{"formula": "Mg2Cd3S3Se2", "sg": "Imm2", "case": "(100) surface, 4.2 Å film", "xc": "PBEsol", "electron affinity [eV]": 3.7}
{"formula": "Pt3In", "sg": "P63/mmc", "case": "(0001) surface, 9.2 Å film", "xc": "HSE06", "work function [eV]": 5.2}